am-Al2O3 with a surface F concentration of 7.2 at./nm², surface Al atom (bonded to F and 3 O; 1.6 Å below the adsorbate-free surface's top heavy atom) beside intact adsorbed HF, coverage 0.90 × 10¹⁴ cm⁻²
functional: r2SCAN+rVV10
remark: one small patch, and a learned potential made the glass; the surface is metastable, as it has a lower form; at best metastable, as a reacted form is lower; a bond of the surface opens
Al-F bond distance: 1.65 Å
distance from Al to its nearest bonded O neighbour: 1.76 Å
distance from Al to its farthest bonded O neighbor: 1.85 Å